Simulation summary

AgAlS2 [P-4m2], at 1 GPa
functional: r²SCAN
calculated direct band gap: 2.136 eV
expt.: AgAlS2 (chalcopyrite, I-42d) at ambient pressure: band gap 3.13 eV